Q: What does harmonic transition-state theory on r2SCAN+rVV10//rev-vdW-DF2 give for Si3H8* → SiH3SiHSiH3* + H* on Br-precovered, Si-terminated NbSi2(10-12) (6.5 Br/nm²) (periodic surface cell of 1.53 square nanometres) (remark: the same calculation in rev-vdW-DF2 missed its lab check on clean surfaces' barriers; the surface itself rearranges; an adsorbed state may be short-lived; the layer rearranges into a higher form than its reference, and a lower one may exist; the barrier may be far too high, as the top wasn't joined to the reactant; getting through the layer probably has a higher barrier; no saddle, as the path falls straight to the products)?
A: The log10 of the forward rate constant in s⁻¹ at 200 °C is -0.8, the log10 of the forward rate constant in s⁻¹ at 300 °C is 1.2 and the log10 of the forward rate constant in s⁻¹ at 400 °C is 2.5.

Task: estimate the DFT-r2SCAN result for a Ga atom (bonded to 4 O; 3.35 Å from the defect) at an O vacancy holding one H (charge -1; as H on metal; the missing O was bonded to 1 Ga and 3 Zn; nearest metals Ga at 1.7 Å, Zn at 1.9 Å, Zn at 2.1 Å, Zn at 2.3 Å and Ga at 3.5 Å) in gallium zinc oxide (amorphous, 1 Ga per 2 Zn) (remark: not checked against measurements; a learned potential made the glass; metals trap two of the electrons, and in HSE06 such forms are almost never as stable as charge +1; without the cell's charged background, about 0.2 eV higher per unit of positive charge; with the core hole its sign may differ).
Answer: Ga 1s binding energy shift in the initial-state approximation, relative to the Ga mean in the pristine film 0.11 eV and change in the atom's initial-state Ga 1s binding energy on introducing the defect -0.19 eV

Q: What does DFT-r2SCAN give for a Zn atom (bonded to 5 O; 3.69 Å from the defect) at an O vacancy (charge 0; the missing O was bonded to 1 Ga and 3 Zn; nearest metals Zn at 1.2 Å, Ga at 1.9 Å, Zn at 2.3 Å, Zn at 2.6 Å and Zn at 3.6 Å) in In-Ga-Zn oxide (amorphous, 2:1:2 metal atomic ratio) (remark: such values missed their lab check; a learned potential made the glass)?
A: The C_Q(⁶⁷Zn) is 4.0 MHz and the electric field gradient asymmetry parameter is 0.30.

Task: estimate the PBEsol ΔSCF on r2SCAN+rVV10 geometries result for a C atom (in C2HCoO2; bonded to O and Co; one of 2 alike) of the adsorbed product of the step Si-H* + CoCp(CO)2 → Si-Co(CO)2* + CpH on H-terminated Si(100)-(2×1) (one H per dimer atom) (areal coverage of 0.85 per square nanometer) (remark: its lab check passed, but had no case like this; the product may have lower forms; less sure, as electrons probably drifted into a level that the hole pulls down).
Answer: binding energy Eb of the carbon 1s level with respect to the vacuum level of the surface without adsorbates (calibrated to one measured line) 290.84 eV

Q: What does DFT-r2SCAN give for an interstitial Pd atom in Nb4N3 in I4/mmm?
A: The net Bader charge of palladium is -1.12 e, the Pd magnetic moment is 0 μB, the V_rel is 15.5 Å3, the shortest palladium-niobium distance is 2.40 Å and the shortest palladium-nitrogen distance is 3.08 Å.

Task: estimate the r2SCAN-D4//ωB97X-D3(BJ) result for the gas-phase dissociation Cu(dmae)2 → Cu(dmae) + dmae (dmae: 2-dimethylaminoethoxo) (remark: not checked against measurements).
Answer: BDE at 0 K 3.76 eV

Task: estimate the PBEsol on r2SCAN geometries result for Y at the Si position in NiSi2 (nickel disilicide) in Fm-3m (chemical-potential range limited by precipitation of the pure elements or by vacancies forming spontaneously, without other compounds as competing phases) (remark: not checked against measurements).
Answer: solution energy of Y under Ni-rich conditions, relative to bulk Y 0.35 eV and solution energy of Y under Si-rich conditions, relative to bulk Y 1.03 eV

Q: What does DFT-r2SCAN give for TaN (tantalum nitride) in P-62m (ε-phase, tensile loading axis [0001], lateral and shear stresses relaxed)?
A: The strain perpendicular to both the pulling direction and [2-1-10] at 15% axial extension is -2.9 % and the strain perpendicular to both the pulling direction and [2-1-10] at 17.5% axial extension is -3.2 %.

Task: estimate the RPBE//rev-vdW-DF2 result for the splitting of adsorbed SiClI3 into adsorbed SiClI2 and one iodine adatom on the silicon-terminated (210) face of HfSi (axis lengths b < c < a) (remark: it probably has a faster way to split; the top lies below the separated reactants or products).
Answer: apparent activation barrier, referenced to the gas-phase reactant -1.06 eV

Q: What does LC-ωPBE-D3(BJ)/SMD//B3LYP-D4 give for H3PO4-induced Zr–N bond rupture in the oxidized zirconium nitride surface model Zr(OH)3-NHZr(OH)3 under aqueous conditions (extra explicit waters: 3, etchant: 1 M, path: new group binds to the metal first) (remark: this method missed its lab check; the metal has fewer neighbors than in many solids, so may react far more easily than its film; the metal may hold too few waters; ωB97M-V's barriers on metals are below measured ones; forms with a further bridge, which can be much lower, were left out)?
A: The activation free energy at 25 °C (largest rise from the reactants or any earlier minimum, on or off the pathway) is 67.5 kJ mol⁻¹ and the log10 of the Eyring rate constant per bond (s⁻¹) at 25 °C and 1 M etchant is 1.0.

Q: What does harmonic transition-state theory on optB88-vdW//rev-vdW-DF2 give for the reaction Ir(C2H4)2(acac)* → Ir(C2H4)2* + acac* on Ir(111) precovered with 23.0 B per nm² (1.61 nm² cell, acac: acetylacetonate) (remark: the same calculation in rev-vdW-DF2 missed its lab check on clean surfaces' barriers; the layer has a lower arrangement that the search missed; the barrier may be too high, as the path starts above the reactants' lowest state; the search may have missed a lower arrangement of the layer; the saddle is mainly another motion than the bond's breaking; may be too fast, as any rise to the separated fragments isn't counted)?
A: The log10 of the forward rate constant in s⁻¹ at 200 °C is 6.6, the log10 of the forward rate constant in s⁻¹ at 300 °C is 7.9, the log10 of the forward rate constant in s⁻¹ at 400 °C is 8.8 and the log10 of the reactive sticking coefficient at 300 °C is 0.0.

Task: estimate the transition-state theory on PBEsol with r2SCAN+rVV10's prefactor result for the Nb monomer at an A step (square microfacet) on Cu(111) (remark: the same calculation in r2SCAN+rVV10 missed its lab check on barriers; the adatom is metastable, as it's lower once it enters or rearranges the surface; only a scale, as the barrier is under 3 kT).
Answer: k_terrace per path for hopping (T = 25 °C) 2.5e+11 s⁻¹, k_terrace per path for hopping (T = 100 °C) 3.6e+11 s⁻¹, k_terrace per path for hopping (T = 250 °C) 5.6e+11 s⁻¹ and k_terrace per path for hopping (T = 400 °C) 7.1e+11 s⁻¹

Q: What does rev-vdW-DF2//r2SCAN+rVV10 give for the reaction Al(OiPr)* + 2 F* → Al vacancy + AlF2(OiPr)(g) at a top Al atom (originally bonded to 5 F) on α-AlF3(01-12) at its fivefold-coordinated site (in-plane supercell area: 1.92 nm2) (remark: not checked against measurements)?
A: The desorption energy (E_des) of the etch product is 5.24 eV.

Q: What does RPBE on r2SCAN geometries give for an extra Hf atom in amorphous Ru50Zr50 (relaxed from the largest voids, mean over sites) (remark: the same calculation in r2SCAN missed its lab check; a learned potential made the glass; other atoms move most in some hops; single hops understate the barrier to diffusion)?
A: The lowest barrier for a single hop is 1.19 eV.

Task: estimate the DD-RSH-CAM result for Br at the Se position in alpha-germanium selenide (remark: a charge may not be stable; this method missed its lab check).
Answer: charge-state transition level (+/−) under the CBM 0.04 eV

Task: estimate the DFT-PBEsol result for the band of the O-H stretch of OH bonded to two La (one mode per cell) at the reacting site after the step O-H* + HfCl4 → O-HfCl3* + HCl on hydroxyl-terminated hexagonal La2O3(0001) with a surface OH density of 10.0 nm⁻² (slab model with a cell area of 1.2 nm²) (remark: not checked against measurements; one of several forms of this termination; the product may have lower forms).
Answer: integrated IR absorption intensity per cell, polarised along the surface normal 7.6 km/mol

Task: estimate the DFT-PBEsol result for tetragonal (P42/nmc) HfO2 with Al on 12.5% of the cation sites and compensating vacancies on 3.12% of the O sites (clamped to the polar phase's (001) plane at +2% biaxial strain, in its own lowest orientation, one quasi-random Hf28Al4O62 cell) (remark: the same calculation in r2SCAN+rVV10 missed its lab check; a more distorted form of the stress-free polar phase is lower; the tetragonal cell is distorted, and is tetragonal only on average).
Answer: energy referenced to the polar Pca21 film -53.2 meV per formula unit

Task: estimate the r2SCAN+rVV10 result for antipolar orthorhombic (Pbca) HfO2 with Si on 6.25% of the cation sites and Ce on 6.25% of the cation sites (stress-free, one quasi-random Hf28Si2Ce2O64 cell).
Answer: cell volume normalized per cation site 33.19 Å3

Q: What does DFT-r2SCAN give for V_O defect in the interface region of a-HfO2 on a-SiO2 (1.4 Å into the amorphous SiO2 from interface 2, total charge +1, reaction: H in the O vacancy → the vacancy + H on a nearby anion) (remark: one path at one site in one model; an end point may not be fully relaxed; may include a change elsewhere in the stack; more than one step, with one saddle converged; not checked against measurements)?
A: The backward barrier is 2.04 eV.

Task: estimate the LAK on r2SCAN geometries result for an O atom (bonded to 2 In and 2 Ga; 3.44 Å from the defect) at an O vacancy with one H 2.0 Å away (charge -1; as H on metal; the missing O was bonded to 3 In; the metals nearest to the vacant site are In at 1.7 Å, In at 1.7 Å, In at 2.2 Å, Ga at 3.6 Å and Ga at 3.6 Å) in In-Ga-Zn oxide (amorphous, 3:1:2 metal atomic ratio) (remark: such values missed their lab check; a learned potential made the glass; metals trap two of the electrons, and in HSE06 such forms are almost never as stable as charge +1).
Answer: electric quadrupole coupling constant C_Q of the O-17 nucleus -2.61 MHz

Task: estimate the PBEsol ΔSCF on r2SCAN+rVV10 geometries result for a C atom (in CH3; bonded to 3 H, and to 3 Ta of the surface; one of 2 alike) of reacted GaMe3 (split into CH3Ga (on Ta) and 2 × CH3 (on Ta)) on pristine Ta(110) (areal coverage of 0.81 per square nanometer) (remark: not checked against measurements; other products may be lower).
Answer: chemical shift ΔEb of the C 1s core level, vacuum-referenced by adding the adsorbate-free surface's work function, relative to C bound to 3 H and Ga in an isolated Ga(CH3)3 molecule -0.42 eV

Task: estimate the HSE06 ΔSCF result for an O atom (bonded to 1 Si at 1.64 Å and 1 Hf at 2.02 Å with an angle of 140°; 4.0 Å from the defect's centre; 0.8 Å into the amorphous HfO2 from the interface) at a Si dangling bond (backed by three Si) with N in place of the Si (charge 0; 1.2 Å into the Si from the interface) in a stack of Si(001) with an overlayer of HfO2 (remark: atoms' shifts narrowly missed their lab check; one small model of the interface).
Answer: O 1s BE shift (reference: mean peak position inside the amorphous HfO2, defect absent) 0.29 eV

Task: estimate the DFT-PBEsol result for the Ir monomer at an A step (square microfacet) on Pd(111) (remark: the adatom is metastable, as it's lower once it enters or rearranges the surface; functionals disagree on its spin).
Answer: minimum Pd distance at the step's foot 2.49 Å, net Bader charge at the bottom of the step -0.01 e and magnitude of the Hirshfeld-partitioned spin moment at the step foot 0.45 μB

Q: What does r2SCAN on r2SCAN+rVV10 geometries give for a surface O atom (bonded to Si; 2.8 Å below the adsorbate-free surface's top heavy atom) beside adsorbed atomic F on (101)-oriented α-cristobalite SiO2 with a single-silanol surface concentration of 4.9 × 10¹⁴ cm⁻² (areal coverage of 0.61 per square nanometer) (remark: at best metastable, as a reacted form is lower; a bond of the surface opens)?
A: The ground-state QTAIM charge of O is -0.93 e and the ground-state local spin moment of O is 0.67 μB.